Computed values

* InGaZnO₄ in the amorphous state, Zn atom (bonded to 4 O; to 5 O without the defect; 2.86 Å from the defect) at interstitial H (charge -1; as H on metal; nearest metals Ga at 1.6 Å, Zn at 1.8 Å, Zn at 2.9 Å, Ga at 3.1 Å and Zn at 3.5 Å): DFT (r2SCAN) (remark: not checked against measurements; a learned potential made the glass; usually not the lowest form at this charge; includes a lasting rearrangement of the glass; without the cell's charged background, about 0.2 eV higher per unit of positive charge; with the core hole its sign may differ) Zn 1s binding energy shift in the initial-state approximation, relative to the Zn mean in the pristine film -0.23 eV, initial-state Zn 1s core-level binding energy shift relative to the same atom in the defect-free structure 0.21 eV